{"formula": "monoclinic Sr2ZnGeN", "sg": "P21/m", "case": "(010) slab, film 3.8 angstroms in thickness", "xc": "r²SCAN+D3(BJ)-ATM", "electron affinity [eV]": 1.69}
{"formula": "orthorhombic AcBr2I", "sg": "Cmcm", "case": "(110) slab, film 8.9 angstroms in thickness", "xc": "GGA-PBEsol", "electron affinity [eV]": 2.82}